Calculated properties

When the (010) Sc₃GeTe₂ surface (Fddd, No. 70) (film thickness 8.5 Å) is calculated with PBEsol, the E_vac − EF is 3.65 eV.

When the (010) GdSn₂ surface (Cmcm, No. 63) (film thickness 8.1 Å) is calculated with r2SCAN, the E_vac − EF is 4.11 eV.

We ran r2SCAN on the (101̄0) YPo surface (Fm3̄m, No. 225) (film thickness 7.6 Å) and found that its E_vac − EF is 3.56 eV.

When the (101̄0) La₂Cu₃Ga₆ surface (P6̄2m, No. 189) (film thickness 13.1 Å) is calculated with HISS (remark: doubtful: the cells may differ in a second way, such as a distortion that only some of them made, so their differences needn't come from the stated change), the E_vac − EF is 3.54 eV.

We ran TM on the (100) surface of NiAg2Cu4 (I4mm) (6.9 Å film) (remark: doubtful: the cells may differ in a second way, such as a distortion that only some of them made, so their differences needn't come from the stated change) and found that its E_vac − EF is 4.34 eV.

We ran HSE12s on a film with its surfaces parallel to the (101̄0) planes of Ca₂Au₆Sb (film thickness ~11 Å, plane indexed on the ordered lattice) and found that its E_vac − EF is 3.73 eV.

We ran PBEsol on the (112̄0) TbPtP surface (P6̄m2, No. 187) (film thickness 4.1 Å) and found that its E_vac − EF is 3.97 eV.

We ran PBEsol on the (100) CoNi₄Cu₅ surface (C2/m, No. 12) (film thickness 12.4 Å) and found that its E_vac − EF is 4.59 eV.

When the (101) YScAg₄ surface (P4/mmm, No. 123) (film thickness 10.0 Å) is calculated with vdW-DF3-opt2, the E_vac − EF is 4.45 eV.

When the (110) Ti₃NbFe₂ surface (P4/mmm, No. 123) (film thickness 4.1 Å) is calculated with MGGAC, the E_vac − EF is 4.18 eV.

When the (112̄0) Au₃Sb₂ surface (R3̄m, No. 166) (film thickness 4.0 Å) is calculated with LDA, the E_vac − EF is 4.92 eV.

We ran PBEsol on the (110) Ti₃Co₂ surface (P4/mmm, No. 123) (film thickness 4.2 Å) and found that its E_vac − EF is 4.05 eV.